K8BC7 (P2), large pair separation by WC => net spin magnetisation per cell 2 μB, maximum atom-resolved spin moment 0.535 μB
AgCu2PSe4 (I-42m), Co dopant on a Cu site, 1 of 8 replaced by DFT-LDA => net spin magnetisation per cell 2.074 μB, maximum atom-resolved spin moment 1.687 μB
As2Se5 (Fdd2), Sb dopant on a Se site (next to 1 As and 1 Se), 1 of 20 replaced by DFT (PBEsol) (remark: doubtful) => net spin magnetisation per cell 1 μB, maximum atom-resolved spin moment 0.275 μB
K2MnSe2 (Ibam), Cu substituting for Mn, 1 in 6 by r2SCAN+rVV10 (remark: not the ground state) => net spin magnetisation per cell 24 μB, maximum atom-resolved spin moment 4.399 μB
ScNi5 (P6/mmm), Al dopant on a Ni site (6-fold site), with 10% aluminum by optB88-vdW+SOC (remark: doubtful) => net spin magnetisation per cell 0.229 μB
chalcopyrite MgSiAs2 (I-42d), Mn dopant on a Si site, 1 of 8 replaced by r2SCAN meta-GGA => net spin magnetisation per cell 3 μB, maximum atom-resolved spin moment 3.612 μB
HfSnS3Se (P-1), N dopant on a S site (site 1 of 3), 1 of 12 replaced by r2SCAN+rVV10 => net spin magnetisation per cell 1 μB, maximum atom-resolved spin moment 0.769 μB
ScAlO3 perovskite (Pnma), Pb dopant on a Sc site, 1 of 8 replaced by r2SCAN+rVV10 => net spin magnetisation per cell 1 μB, maximum atom-resolved spin moment 0.205 μB
SrAcO2I (I4mm), Te dopant on an I site, 1 of 5 replaced by r2SCAN meta-GGA => net spin magnetisation per cell 1 μB, maximum atom-resolved spin moment 0.392 μB
TiBiAl2O6 (R3), neutral vacant Ti site, supercell of 40 atoms by BEEF-vdW => net spin magnetisation per cell 0.001 μB, maximum atom-resolved spin moment 0.000 μB
perovskite SrFeO3, S dopant on an O site, 1 of 24 replaced by HSE06 hybrid DFT => net spin magnetisation per cell 32.11 μB, maximum atom-resolved spin moment 3.653 μB
Sr2CuO2Cl (R-3m), N dopant on an O site, 1 of 8 replaced by DFT (PBEsol) => net spin magnetisation per cell 1 μB, maximum atom-resolved spin moment 0.376 μB
Cs3H2Br (P-3m1), neutral vacant H site, supercell of 24 atoms by MS0 => net spin magnetisation per cell 1.003 μB, maximum atom-resolved spin moment 0.019 μB
ordered Sc0.875Ga0.125N (C2/m), neutral vacant Sc site (site 2 of 4), supercell of 32 atoms by r2SCAN meta-GGA (remark: doubtful: the moment doesn't fit the electron count, so bands are partly filled on this k-mesh) => net spin magnetisation per cell 1.611 μB, maximum atom-resolved spin moment 0.318 μB
Mg3MnN3 (P-3), neutral Mg interstitial, 42-atom cell by DFT (PBEsol) => net spin magnetisation per cell 0.000 μB, maximum atom-resolved spin moment 1.642 μB
Cd3Hg3S4Se2 (P3m1), neutral Cd vacancy (next to 3 S and 1 Se), 36-atom cell by HLE17 (remark: doubtful: the moment doesn't fit the electron count, so bands are partly filled on this k-mesh) => net spin magnetisation per cell 1.557 μB, maximum atom-resolved spin moment 0.214 μB